r2SCAN+U predicts that double perovskite PtCoLa₂O₆ has an electrons per atom (filled shells, Pt 5d) of 7.6, a band centre from the valence band top (filled shells, Pt 5d) of -3.75 eV, an electrons per atom (filled shells, O 2p) of 4.9 and a band centre from the valence band top (filled shells, O 2p) of -3.14 eV.
r2SCAN+U gives monoclinic PuRb₃F₆ (C2) an electrons per atom (filled shells, Rb 4p) of 6.0, a band centre from the valence band top (filled shells, Rb 4p) of -11.23 eV, an electrons per atom (filled shells, Pu 6d) of 1.0, a band centre from the valence band top (filled shells, Pu 6d) of -5.54 eV, an electrons per atom (filled shells, Pu 5f) of 5.2 and a band centre from the valence band top (filled shells, Pu 5f) of -0.45 eV.
r²SCAN gives monoclinic AuPtBa₂ (P2₁/m) an electrons per atom (filled shells, Ba 5p) of 6.0, a band centre from the Fermi level (filled shells, Ba 5p) of -14.09 eV, an electrons per atom (filled shells, Pt 5d) of 9.5, a band centre from the Fermi level (filled shells, Pt 5d) of -2.60 eV, an electrons per atom (filled shells, Au 5d) of 9.8 and a band centre from the Fermi level (filled shells, Au 5d) of -4.77 eV.
r2SCAN+rVV10 predicts that orthorhombic LaPTe (Pnma) has an electrons per atom (filled shells, La 5d) of 2.1, an electrons per atom (filled shells, La 4f) of 0.2, a band centre from the Fermi level (filled shells, La 4f) of -1.68 eV, an electrons per atom (filled shells, P 3p) of 3.4, a band centre from the Fermi level (filled shells, P 3p) of -2.74 eV and an electrons per atom (filled shells, Te 5s) of 1.6.
r2SCAN+rVV10 gives tetragonal Ca₂Cs₃At₂Br₅ (I4/mmm) an electrons per atom (filled shells, Cs 5p) of 6.0, a band centre from the valence band top (filled shells, Cs 5p) of -7.19 eV, an electrons per atom (filled shells, At 6p) of 5.7, a band centre from the valence band top (filled shells, At 6p) of -0.41 eV, an electrons per atom (filled shells, Br 4p) of 5.8 and a band centre from the valence band top (filled shells, Br 4p) of -1.91 eV.
r²SCAN gives orthorhombic Li₂V₂O₁₁P₂ (P2₁2₁2) an electrons per atom (filled shells, V 3d) of 2.9, a band centre from the valence band top (filled shells, V 3d) of -3.73 eV, an electrons per atom (filled shells, P 3p) of 1.0, a band centre from the valence band top (filled shells, P 3p) of -4.78 eV, an electrons per atom (filled shells, O 2p) of 4.9 and a band centre from the valence band top (filled shells, O 2p) of -2.61 eV.
r2SCAN+rVV10 predicts that rhombohedral CdHgTeSe (R3m) has an electrons per atom (filled shells, Hg 5d) of 10, a band centre from the Fermi level (filled shells, Hg 5d) of -6.96 eV, an electrons per atom (filled shells, Cd 4d) of 10, a band centre from the Fermi level (filled shells, Cd 4d) of -8.70 eV, an electrons per atom (filled shells, Te 5s) of 1.9 and a band centre from the Fermi level (filled shells, Te 5s) of -11.24 eV.
r²SCAN predicts that Sr2Pt2Si (C2/c) has an electrons per atom (filled shells, Pt 5d) of 9.2, a band centre from the Fermi level (filled shells, Pt 5d) of -3.62 eV, an electrons per atom (filled shells, Si 3p) of 3.3 and a band centre from the Fermi level (filled shells, Si 3p) of -3.37 eV.
r²SCAN predicts that monoclinic Ni₆Fe₅Cr (C2/m) has an electrons per atom (filled shells, Cr 3d) of 5.1, a band centre from the Fermi level (filled shells, Cr 3d) of -2.88 eV, an electrons per atom (filled shells, Fe 3d) of 6.7, a band centre from the Fermi level (filled shells, Fe 3d) of -3.22 eV, an electrons per atom (filled shells, Ni 3d) of 8.8 and a band centre from the Fermi level (filled shells, Ni 3d) of -2.41 eV.
r²SCAN gives rhombohedral Rb₃PO₃S (R3c) an electrons per atom (filled shells, Rb 4p) of 6.0, a band centre from the valence band top (filled shells, Rb 4p) of -9.77 eV, an electrons per atom (filled shells, P 3p) of 1.5, a band centre from the valence band top (filled shells, P 3p) of -5.49 eV, an electrons per atom (filled shells, O 2p) of 5.1 and a band centre from the valence band top (filled shells, O 2p) of -2.52 eV.
r²SCAN gives triclinic NbMgYBaO₆ (P1) an electrons per atom (filled shells, Ba 5p) of 5.9, a band centre from the valence band top (filled shells, Ba 5p) of -9.84 eV, an electrons per atom (filled shells, Y 4d) of 1.2, a band centre from the valence band top (filled shells, Y 4d) of -2.36 eV, an electrons per atom (filled shells, Nb 4d) of 2.6 and a band centre from the valence band top (filled shells, Nb 4d) of -3.34 eV.
r²SCAN predicts that monoclinic Bi₂Ni (C2/m) has an electrons per atom (filled shells, Ni 3d) of 8.9, a band centre from the Fermi level (filled shells, Ni 3d) of -1.93 eV, an electrons per atom (filled shells, Bi 6s) of 1.9, a band centre from the Fermi level (filled shells, Bi 6s) of -10.98 eV, an electrons per atom (filled shells, Bi 6p) of 3.2 and a band centre from the Fermi level (filled shells, Bi 6p) of -3.13 eV.
r²SCAN gives orthorhombic Sr₂LiSi₃ (Fddd) an electrons per atom (filled shells, Si 3p) of 3.5 and a band centre from the Fermi level (filled shells, Si 3p) of -2.57 eV.
r²SCAN gives orthorhombic SrScO₄B (Pnma) an electrons per atom (filled shells, Sc 3d) of 1.1, a band centre from the valence band top (filled shells, Sc 3d) of -2.45 eV, an electrons per atom (filled shells, B 2p) of 1.0, a band centre from the valence band top (filled shells, B 2p) of -4.22 eV, an electrons per atom (filled shells, O 2p) of 5.0 and a band centre from the valence band top (filled shells, O 2p) of -2.31 eV.
r²SCAN gives orthorhombic CrEuH₅ (Pnma) an electrons per atom (filled shells, Eu 5d) of 1.5, a band centre from the Fermi level (filled shells, Eu 5d) of -4.70 eV, an electrons per atom (filled shells, Eu 4f) of 6.8, a band centre from the Fermi level (filled shells, Eu 4f) of -0.27 eV, an electrons per atom (filled shells, Cr 3d) of 4.9 and a band centre from the Fermi level (filled shells, Cr 3d) of -3.08 eV.
r²SCAN predicts that orthorhombic SnGa₅ (Immm) has an electrons per atom (filled shells, Sn 5p) of 2.2 and a band centre from the Fermi level (filled shells, Sn 5p) of -3.31 eV.
r2SCAN+U predicts that tetragonal NpCl₄ (neptunium(IV) chloride) (I4₁/amd) has an electrons per atom (filled shells, Np 6d) of 2.1, an electrons per atom (filled shells, Np 5f) of 3.7, a band centre from the valence band top (filled shells, Np 5f) of -1.19 eV, an electrons per atom (filled shells, Cl 3p) of 5.3 and a band centre from the valence band top (filled shells, Cl 3p) of -1.80 eV.
r²SCAN gives HfCo4Al8 (I4/mmm) an electrons per atom (filled shells, Hf 5d) of 3.2, a band centre from the Fermi level (filled shells, Hf 5d) of -2.54 eV, an electrons per atom (filled shells, Co 3d) of 8.1, a band centre from the Fermi level (filled shells, Co 3d) of -1.69 eV, an electrons per atom (filled shells, Al 3p) of 2.3 and a band centre from the Fermi level (filled shells, Al 3p) of -4.10 eV.
r2SCAN+rVV10 predicts that rhombohedral YLi₂KI₆ (R3) has an electrons per atom (filled shells, K 3p) of 6.0, a band centre from the valence band top (filled shells, K 3p) of -12.55 eV, an electrons per atom (filled shells, Y 4d) of 1.7, an electrons per atom (filled shells, I 5p) of 5.5 and a band centre from the valence band top (filled shells, I 5p) of -1.19 eV.
r²SCAN predicts that Nb3Mn8Zn (Cm) has an electrons per atom (filled shells, Nb 4d) of 4.5, a band centre from the Fermi level (filled shells, Nb 4d) of -2.04 eV, an electrons per atom (filled shells, Mn 3d) of 5.7, a band centre from the Fermi level (filled shells, Mn 3d) of -2.78 eV, an electrons per atom (filled shells, Zn 3d) of 10 and a band centre from the Fermi level (filled shells, Zn 3d) of -7.12 eV.
r²SCAN gives monoclinic Pd₆Mg₅Sc (P2/m) an electrons per atom (filled shells, Sc 3d) of 1.8, a band centre from the Fermi level (filled shells, Sc 3d) of -2.80 eV, an electrons per atom (filled shells, Pd 4d) of 9.6 and a band centre from the Fermi level (filled shells, Pd 4d) of -3.34 eV.
r2SCAN+rVV10 gives triclinic FeY₆Br₁₀ (P1̄) an electrons per atom (filled shells, Y 4d) of 1.9, a band centre from the valence band top (filled shells, Y 4d) of -2.98 eV, an electrons per atom (filled shells, Fe 3d) of 7.0, a band centre from the valence band top (filled shells, Fe 3d) of -1.36 eV, an electrons per atom (filled shells, Br 4p) of 5.4 and a band centre from the valence band top (filled shells, Br 4p) of -4.86 eV.
r²SCAN predicts that rhombohedral IrRh₂CoLa₆ (R3) has an electrons per atom (filled shells, La 5d) of 2.1, a band centre from the Fermi level (filled shells, La 5d) of -1.99 eV, an electrons per atom (filled shells, La 4f) of 0.2, a band centre from the Fermi level (filled shells, La 4f) of -1.87 eV, an electrons per atom (filled shells, Co 3d) of 8.0 and a band centre from the Fermi level (filled shells, Co 3d) of -1.32 eV.
r2SCAN+rVV10 predicts that AcSeCl (Pnma) has an electrons per atom (filled shells, Ac 6d) of 1.7, an electrons per atom (filled shells, Ac 5f) of 0.4, a band centre from the valence band top (filled shells, Ac 5f) of -2.64 eV, an electrons per atom (filled shells, Se 4p) of 4.6, a band centre from the valence band top (filled shells, Se 4p) of -1.24 eV and an electrons per atom (filled shells, Cl 3p) of 5.3.
r²SCAN gives hexagonal Ti₂GeN (P6₃/mmc) an electrons per atom (filled shells, Ti 3d) of 2.8, a band centre from the Fermi level (filled shells, Ti 3d) of -2.91 eV, an electrons per atom (filled shells, Ge 4s) of 1.5, a band centre from the Fermi level (filled shells, Ge 4s) of -9.13 eV, an electrons per atom (filled shells, Ge 4p) of 2.9 and a band centre from the Fermi level (filled shells, Ge 4p) of -3.69 eV.
r²SCAN gives Sr3YSn6 (R-3c) an electrons per atom (filled shells, Y 4d) of 2.0, a band centre from the Fermi level (filled shells, Y 4d) of -1.89 eV, an electrons per atom (filled shells, Sn 5s) of 1.5, a band centre from the Fermi level (filled shells, Sn 5s) of -7.25 eV, an electrons per atom (filled shells, Sn 5p) of 3.1 and a band centre from the Fermi level (filled shells, Sn 5p) of -2.02 eV.
r²SCAN predicts that rhombohedral ReIn₆O₁₂ (R3̄) has an electrons per atom (filled shells, O 2p) of 4.9 and a band centre from the valence band top (filled shells, O 2p) of -4.16 eV.
r²SCAN predicts that YMn2GeN (Cmcm) has an electrons per atom (filled shells, Y 4d) of 1.8, a band centre from the Fermi level (filled shells, Y 4d) of -3.32 eV, an electrons per atom (filled shells, Mn 3d) of 5.6, a band centre from the Fermi level (filled shells, Mn 3d) of -3.02 eV, an electrons per atom (filled shells, Ge 4s) of 1.4 and a band centre from the Fermi level (filled shells, Ge 4s) of -9.65 eV.
r²SCAN gives orthorhombic Al₆Ba₂O₁₁ (Pnnm) an electrons per atom (filled shells, Ba 5p) of 5.9, a band centre from the valence band top (filled shells, Ba 5p) of -10.55 eV, an electrons per atom (filled shells, Al 3p) of 0.7, a band centre from the valence band top (filled shells, Al 3p) of -3.48 eV, an electrons per atom (filled shells, O 2p) of 5.3 and a band centre from the valence band top (filled shells, O 2p) of -2.35 eV.
r²SCAN gives orthorhombic TaBa₂O₅ (Pnma) an electrons per atom (filled shells, Ba 5p) of 5.9, a band centre from the valence band top (filled shells, Ba 5p) of -10.39 eV, an electrons per atom (filled shells, Ta 5d) of 2.5, a band centre from the valence band top (filled shells, Ta 5d) of -2.88 eV, an electrons per atom (filled shells, O 2p) of 5.0 and a band centre from the valence band top (filled shells, O 2p) of -1.64 eV.
r²SCAN predicts that monoclinic Pd₂Se (C2/c) has an electrons per atom (filled shells, Pd 4d) of 9.2, a band centre from the Fermi level (filled shells, Pd 4d) of -2.80 eV, an electrons per atom (filled shells, Se 4p) of 4.2 and a band centre from the Fermi level (filled shells, Se 4p) of -4.70 eV.
r²SCAN predicts that tetragonal IrYBN (P4/nmm) has an electrons per atom (filled shells, N 2p) of 4.1 and a band centre from the Fermi level (filled shells, N 2p) of -4.33 eV.